Calculations on tetragonal (P42/nmc) Hf₀.₅Zr₀.₅O₂:Y with Y at a cation-site fraction of 12.5% and compensating V_O at an O-site fraction of 3.12% (clamped to the polar phase's (111) plane at 0% biaxial strain, in its own lowest orientation, one quasi-random Hf14Zr14Y4O62 cell) with DFT-LDA (remark: the same calculation in r2SCAN+rVV10 missed its lab check; the tetragonal cell is distorted, and is tetragonal only on average) yield a mean static permittivity (at fixed strain) of 28.0, a static permittivity normal to the film (at fixed strain, with its fourfold axis at about 55° to the film's normal) of 27.1, a lowest principal static permittivity (at fixed strain) of 26.6, a middle principal static permittivity (at fixed strain) of 26.8 and a highest principal static permittivity (at fixed strain) of 30.5. With r²SCAN, we obtain for polar Pca2₁ ZrO₂ with cation-site fractions of 3.12% Y and 3.12% Nb (stress-free, one quasi-random Zr30YNbO64 cell) a mean static permittivity (at fixed strain) of 26.4, a static permittivity along the long axis a (at fixed strain) of 22.2, a static permittivity along b (at fixed strain) of 28.6 and a static permittivity along the polar axis c (at fixed strain) of 28.3.